Computed values

Ti2Au3Ag (P4mm) / DFT-PBEsol / N(E) within ~0.2 eV of EF 0.615 states/eV per atom / spin polarization near the Fermi level 29.81 % / elastic stiffness c11 174.1 GPa / elastic stiffness c12 185.6 GPa / elastic stiffness c13 119.8 GPa / elastic stiffness c33 283.7 GPa
tetragonal TaNbWMo (P4mm, #99) / WC / volume 16.5 Å^3/atom
hexagonal Ni3Si (P6_3/mmc, #194) / BEEF-vdW / volume 10.9 Å^3/atom
tetragonal Ba2VO4 (I4/mmm, #139), (100) plane strained biaxially by +2% / DFT-PBEsol / N(E) within ~0.2 eV of EF 0.405 states/eV per atom / spin polarization near the Fermi level 83.55 % / max. atomic spin moment ms 0.618 μB / elastic strain energy 6.918 meV atom⁻¹ / mean in-plane normal stress in the tension-positive convention 3.622 GPa
orthorhombic ZrSnO4 (Cmmm, #65), pressure: 8 GPa / PET-OMAD-S (machine-learned potential) / lowest q = 0 optical phonon frequency ν_opt (minus sign if imaginary) -51.99 1/cm
hexagonal ordered W0.5Mo0.5S2 (P-6m2, #187) / GFN1-xTB (tight binding) (remark: doubtful: it relaxed to a cell whose proportions differ from the given one's by over 8%; without LO-TO splitting) / highest phonon wavenumber at q = 0 (without LO–TO splitting) 445 1/cm
TaRuGe (P-6m2) / DFT-r2SCAN / resistivity–mean free path product in the basal plane 14.02 10⁻¹⁶ Ω m² / ρλ along the c-axis 6.192 10⁻¹⁶ Ω m²
hexagonal Ti2Al (P6_3/mmc, #194) / DFT (LDA) / N(E) within ~0.2 eV of EF 1.102 states/eV per atom
trigonal ZrTiRuN3 (P312, #149) / DFT-r2SCAN / volume 10.5 Å^3/atom
monoclinic Ba4SnSiSe8 (Pm, #6), fixed Ba4SnSiS8 cell / HISS / calculated smallest direct gap 2.662 eV
trigonal ZrTi5O3 (P31m, #157) / DFT-PBEsol / volume 12.6 Å^3/atom
orthorhombic BaMg2O3 (Immm, #71) / evGW0@PBEsol / calculated band gap 5.20 eV
orthorhombic ordered Mg0.75Zn0.25O (Pmmm, #47), pressure: 12 GPa / DD-r2SCANH / calculated band gap 6.96 eV
cubic TaVMoRu (F-43m, #216) / vdW-DF2 (remark: doubtful) / average Fermi velocity 2.620 10⁵ m/s
Ga4NP2As (R3m) / DFT-r2SCAN (remark: without LO-TO splitting) / highest phonon wavenumber at q = 0 (without LO–TO splitting) 591 1/cm
InGaAs2 (P3m1) / DFT (LDA) / formation enthalpy -0.25 eV atom⁻¹
orthorhombic HfCuPtPd (Pmmm, #47) / rSCAN (remark: doubtful: it includes the strain energy of another functional's geometry) / formation enthalpy -0.64 eV atom⁻¹
monoclinic Ni3Cu2Ga (P2/m, #10) / DFT-HSE06 (remark: doubtful: it relaxed to a cell whose proportions differ from the given one's by over 8%) / volume 11.4 Å^3/atom
cubic Zr3As4 (I-43d, #220) / DFT-HSE06 / volume 19.2 Å^3/atom
trigonal ZrTa2Rh9 (P-3m1, #164), uniaxial strain ε = -1% along [11-20] / HSE03 / volume 14.4 Å^3/atom
orthorhombic BeZnSe2 (Pmc2_1, #26) / DFT-HSE06 / calculated band gap 3.53 eV
orthorhombic Hg4S2SeTe (Amm2, #38) / DFT-PBEsol / volume 28.4 Å^3/atom
cubic perovskite BaMoO3, (001) plane strained biaxially by +2.4% / DFT-HSE06 (remark: without LO-TO splitting) / highest phonon wavenumber at q = 0 (without LO–TO splitting) 601 1/cm
tetragonal Mg6LaSc (P4/mmm, #123) / DFT-PBEsol (remark: without LO-TO splitting) / highest phonon wavenumber at q = 0 (without LO–TO splitting) 253 1/cm